compound; space group; method; remark; result
Co-Ni compound Co2Ni; #62; r2SCAN meta-GGA; -; "largest atomic magnetic moment 1.96 μB; magnetisation μ_0M 1.60 T; Fermi-level spin polarization magnitude 60 %; energy gain of the FM state over the most stable alternative spin configuration 141 meV per magnetic atom"
titanium manganese oxide Ti11MnO4; #194; r2SCAN meta-GGA; -; "largest atomic magnetic moment 3.67 μB; magnetisation μ_0M 0.00 T; Fermi-level spin polarization magnitude 0.00 %; energy gain of the FM state over the most stable alternative spin configuration -44 meV per magnetic atom"
bismuth chromium sulfide Bi2CrS4; #6; r²SCAN+rVV10; the magnetic order is undecided; "largest atomic magnetic moment 2.76 μB; magnetisation μ_0M 0.08 T; Fermi-level spin polarization magnitude 1 %; energy gain of the FM state over the most stable alternative spin configuration -3 meV per magnetic atom"
CuGeIn2O6; #12; r2SCAN meta-GGA; -; "largest atomic magnetic moment 0.66 μB; magnetisation μ_0M 0.00 T; energy gain of the FM state over the most stable alternative spin configuration -8 meV per magnetic atom"
CaMgN15Sc2Ti5V6; #5; r2SCAN meta-GGA; -; "largest atomic magnetic moment 1.45 μB; magnetisation μ_0M 0.00 T; Fermi-level spin polarization magnitude 0.00 %"
CuFe2S2Se2Tl; #119; r2SCAN meta-GGA; -; "largest atomic magnetic moment 3.37 μB; magnetisation μ_0M 0.00 T; energy gain of the FM state over the most stable alternative spin configuration -390.9 meV per magnetic atom"
indium tungsten oxide In2WO3; #47; r2SCAN meta-GGA; -; "largest atomic magnetic moment 0.32 μB; magnetisation μ_0M 0.00 T; Fermi-level spin polarization magnitude 0.00 %; energy gain of the FM state over the most stable alternative spin configuration -12 meV per magnetic atom"
potassium iron telluride K4FeTe3; #12; r2SCAN meta-GGA; -; "largest atomic magnetic moment 3.38 μB; magnetisation μ_0M 0.00 T; energy gain of the FM state over the most stable alternative spin configuration -3 meV per magnetic atom"
Sr-Ni-Pt compound Sr3NiPt5; #166; r2SCAN meta-GGA; the magnetic order is undecided; "largest atomic magnetic moment 0.43 μB; magnetisation μ_0M 0.04 T; Fermi-level spin polarization magnitude 10 %; energy gain of the FM state over the most stable alternative spin configuration 0.0 meV per magnetic atom"
titanium manganese germanide Ti6MnGe; #59; r2SCAN meta-GGA; -; "largest atomic magnetic moment 0.62 μB; magnetisation μ_0M 0.00 T; Fermi-level spin polarization magnitude 0.00 %; energy gain of the FM state over the most stable alternative spin configuration -15 meV per magnetic atom"
ordered MnSn0.5Ge0.5; #11; r2SCAN meta-GGA; the magnetic order is undecided; "largest atomic magnetic moment 3.70 μB; magnetisation μ_0M 1.00 T; Fermi-level spin polarization magnitude 20 %; energy gain of the FM state over the most stable alternative spin configuration 0.0 meV per magnetic atom"
yttrium ruthenium oxide YRuO4; #14; r2SCAN meta-GGA; -; "largest atomic magnetic moment 1.37 μB; magnetisation μ_0M 0.00 T; energy gain of the FM state over the most stable alternative spin configuration -152 meV per magnetic atom"
SrZrSi; P2/m; r2SCAN meta-GGA; the magnetic order is undecided; "largest atomic magnetic moment 0.06 μB; magnetisation μ_0M 0.01 T; Fermi-level spin polarization magnitude 2 %"
strontium cobalt niobium nitride SrCo2NbN3; #65; r2SCAN meta-GGA; the magnetic order is undecided; "largest atomic magnetic moment 2.10 μB; magnetisation μ_0M 0.40 T; Fermi-level spin polarization magnitude 62 %; energy gain of the FM state over the most stable alternative spin configuration 0.0 meV per magnetic atom"
tungsten(V) oxide (W2O5); #51; r²SCAN+U; the magnetic order is undecided; "largest atomic magnetic moment 0.63 μB; magnetisation μ_0M 0.25 T; Fermi-level spin polarization magnitude 85 %; energy gain of the FM state over the most stable alternative spin configuration 0.0 meV per magnetic atom"
Rb3Li4TlCo6W4O22; P1; r²SCAN+U; -; "largest atomic magnetic moment 2.43 μB; magnetisation μ_0M 0.00 T; energy gain of the FM state over the most stable alternative spin configuration -85 meV per magnetic atom"
Bi2MnSnS6; Pmn21; r²SCAN+rVV10; -; "largest atomic magnetic moment 4.22 μB; magnetisation μ_0M 0.00 T; energy gain of the FM state over the most stable alternative spin configuration -16 meV per magnetic atom"
nickel iron aluminum sulfide NiFeAl2S5; #194; r²SCAN+rVV10; -; "largest atomic magnetic moment 2.93 μB; magnetisation μ_0M 0.00 T; Fermi-level spin polarization magnitude 0.00 %; energy gain of the FM state over the most stable alternative spin configuration -57 meV per magnetic atom"
cobalt zirconium ruthenium oxide CoZrRuO6; #14; r²SCAN+U; -; "largest atomic magnetic moment 1.93 μB; magnetisation μ_0M 0.00 T; energy gain of the FM state over the most stable alternative spin configuration -68 meV per magnetic atom"
barium manganese fluoride Ba2MnF7; #14; r²SCAN+U; -; "largest atomic magnetic moment 3.27 μB; magnetisation μ_0M 0.00 T; energy gain of the FM state over the most stable alternative spin configuration -19 meV per magnetic atom"
Mg2CdFeSb8O24; Pmmm; r²SCAN+U; -; "largest atomic magnetic moment 3.49 μB; magnetisation μ_0M 0.00 T; energy gain of the FM state over the most stable alternative spin configuration -5 meV per magnetic atom"
strontium chromium tin arsenide SrCrSnAs2; #166; r²SCAN+rVV10; the magnetic order is undecided; "largest atomic magnetic moment 3.54 μB; magnetisation μ_0M 0.37 T; Fermi-level spin polarization magnitude 90 %; energy gain of the FM state over the most stable alternative spin configuration 0.0 meV per magnetic atom"
CuFeRh2O5; P63/mmc; r²SCAN+U; -; "largest atomic magnetic moment 3.69 μB; magnetisation μ_0M 0.00 T; energy gain of the FM state over the most stable alternative spin configuration -295 meV per magnetic atom"
yttrium nickel nitride Y3Ni6N; #6; r2SCAN meta-GGA; the magnetic order is undecided; "largest atomic magnetic moment 0.49 μB; magnetisation μ_0M 0.11 T; Fermi-level spin polarization magnitude 33 %; energy gain of the FM state over the most stable alternative spin configuration 0.0 meV per magnetic atom"
FMoO2; #127; r²SCAN+rVV10; -; "largest atomic magnetic moment 0.27 μB; magnetisation μ_0M 0.00 T; Fermi-level spin polarization magnitude 0.00 %; energy gain of the FM state over the most stable alternative spin configuration -9 meV per magnetic atom"
cobalt palladium zirconium oxide CoPdZrO6; #29; r²SCAN+U; the magnetic order is undecided; "largest atomic magnetic moment 0.42 μB; magnetisation μ_0M 0.13 T; Fermi-level spin polarization magnitude 100 %; energy gain of the FM state over the most stable alternative spin configuration 0.0 meV per magnetic atom"
indium iridium oxide In2IrO6; #136; r2SCAN meta-GGA; -; "largest atomic magnetic moment 0.38 μB; magnetisation μ_0M 0.00 T; energy gain of the FM state over the most stable alternative spin configuration -18 meV per magnetic atom"
OS3V2; #11; r²SCAN+rVV10; the magnetic order is undecided; "largest atomic magnetic moment 1.07 μB; magnetisation μ_0M 0.23 T; energy gain of the FM state over the most stable alternative spin configuration 1 meV per magnetic atom"
La8Be7AlGe4Si4; P63mc; r2SCAN meta-GGA; the magnetic order is undecided; "largest atomic magnetic moment 0.17 μB; magnetisation μ_0M 0.09 T; Fermi-level spin polarization magnitude 28 %"
Fe-Co-Pd compound Fe2CoPd; #225; r2SCAN meta-GGA; -; "largest atomic magnetic moment 3.24 μB; magnetisation μ_0M 1.95 T; Fermi-level spin polarization magnitude 79 %; energy gain of the FM state over the most stable alternative spin configuration 145.1 meV per magnetic atom"
F2Ru3S5; #148; r²SCAN+rVV10; the magnetic order is undecided; "largest atomic magnetic moment 0.48 μB; magnetisation μ_0M 0.06 T; energy gain of the FM state over the most stable alternative spin configuration -1 meV per magnetic atom"
ordered Zr0.25Ti0.75Mn2; #156; r2SCAN meta-GGA; -; "largest atomic magnetic moment 3.10 μB; magnetisation μ_0M 0.00 T; Fermi-level spin polarization magnitude 0.00 %"